When the (101) surface plane of tetragonal Ti2MoGa2 in P4/mbm (12.1 Å film) is calculated with HSE12s, the density of states within about 0.2 eV of the Fermi level is 0.469 states/eV per atom.

When the (100) surface plane of tetragonal Ti4Fe in I4/m (14.1 Å film) is calculated with MS-PBEl, the density of states within about 0.2 eV of the Fermi level is 1.113 states/eV per atom.

When a film, in (110) orientation, of IrIn2 (about 9 Å thick, with Mg for the outermost In) is calculated with r²SCAN (remark: doubtful), the density of states within about 0.2 eV of the Fermi level is 0.428 states/eV per atom.

We ran HSE on a (010) film of Hf2ZnSi (about 9 Å thick (on the ordered crystal's own axes), with Hg for the outermost Zn) and found that its density of states within about 0.2 eV of the Fermi level is 0.641 states/eV per atom.

When tetragonal MgRu2Sn2 in P4/mbm is calculated with r²SCAN, the density of states within about 0.2 eV of the Fermi level is 0.364 states/eV per atom.

When the (010) surface plane of monoclinic AuSn3Sb in P21/c (6.7 Å film) is calculated with GGA-PBEsol, the density of states within about 0.2 eV of the Fermi level is 0.381 states/eV per atom.

We ran WC on a film, in (0001) orientation, of Mg4IrCu2 (about 14 Å thick (on the ordered crystal's own axes)) and found that its density of states within about 0.2 eV of the Fermi level is 0.560 states/eV per atom.

We ran vdW-DF2 on the (100) surface plane of orthorhombic Sc2Co2Zn in Immm (5.9 Å film) and found that its density of states within about 0.2 eV of the Fermi level is 0.876 states/eV per atom.

When the (110) surface plane of tetragonal Co2Pt3 in I4/mmm (5.7 Å film) is calculated with HSE, the density of states within about 0.2 eV of the Fermi level is 0.363 states/eV per atom, the spin polarisation near the Fermi level is -39.91 % and the largest spin moment on one atom is 2.538 μB.

When the (100) surface plane of tetragonal Mg4CuZn in I422 (9.8 Å film) is calculated with mBEEF (remark: doubtful), the density of states within about 0.2 eV of the Fermi level is 0.481 states/eV per atom.

When a film, in (010) orientation, of Hf4O (about 14 Å thick, with Zr for the outermost Hf) is calculated with r²SCAN, the density of states within about 0.2 eV of the Fermi level is 0.742 states/eV per atom.

When Au3Zn in P-6m2 is calculated with r2SCAN+SOC, the density of states within about 0.2 eV of the Fermi level is 0.302 states/eV per atom and the mean Fermi velocity is 9.597 10⁵ m/s.

We ran HSE12s on a (110) film of TiPt2Al (about 8 Å thick, with Sn for the outermost Al) and found that its density of states within about 0.2 eV of the Fermi level is 0.485 states/eV per atom.

We ran BEEF-vdW on the (001) surface plane of monoclinic MnCoPt2Ni2 in P2/m (12.7 Å film) and found that its density of states within about 0.2 eV of the Fermi level is 0.836 states/eV per atom, its spin polarisation near the Fermi level is -31.29 % and its largest spin moment on one atom is 3.533 μB.

When the (110) surface plane of tetragonal Nb4N5 in I4/m (14.5 Å film) is calculated with HSE, the density of states within about 0.2 eV of the Fermi level is 0.135 states/eV per atom.

When the (001) surface plane of monoclinic MgPd2Ag6 in C2/m (18.0 Å film) is calculated with r²SCAN (remark: doubtful), the density of states within about 0.2 eV of the Fermi level is 0.246 states/eV per atom.

We ran r2SCAN+SOC on the (101) surface of TaNb2Ge2 in P4/mbm (9.4 Å film) and found that its density of states within about 0.2 eV of the Fermi level is 0.517 states/eV per atom.

When a film, in (001) orientation, of Fe3Pt2 (about 9 Å thick ({100} on the underlying cubic axes), with Mn for the outermost Fe) is calculated with vdW-DF-cx+SOC, the density of states within about 0.2 eV of the Fermi level is 0.988 states/eV per atom, the largest spin moment on one atom is 3.706 μB and the largest orbital moment on one atom, in size is 0.055 μB.

When the (11-20) surface plane of trigonal HfZrAsP in P-3m1 (3.7 Å film) is calculated with r²SCAN, the density of states within about 0.2 eV of the Fermi level is 0.451 states/eV per atom.

We ran HISS on rhombohedral Ti2PdN in R-3m and found that its density of states within about 0.2 eV of the Fermi level is 0.384 states/eV per atom and its mean Fermi velocity is 4.682 10⁵ m/s.

We ran HSE on rhombohedral Mg2LaAu4Zn in R-3m and found that its density of states within about 0.2 eV of the Fermi level is 0.416 states/eV per atom.

When the (001) surface plane of tetragonal Co4Ni5 in I4/mmm (5.2 Å film) is calculated with HSE (remark: doubtful: the run may have ended in a false, metastable or unconverged electronic or spin state), the density of states within about 0.2 eV of the Fermi level is 0.214 states/eV per atom, the spin polarisation near the Fermi level is 43.75 % and the largest spin moment on one atom is 2.257 μB.

We ran HSE on the (10-10) surface plane of hexagonal Ta2RuN3 in P-62m (4.4 Å film) and found that its density of states within about 0.2 eV of the Fermi level is 0.507 states/eV per atom.

When the (010) surface plane of orthorhombic RhPtGe2 in Pmn21 (11.1 Å film) is calculated with optPBE-vdW, the density of states within about 0.2 eV of the Fermi level is 0.557 states/eV per atom.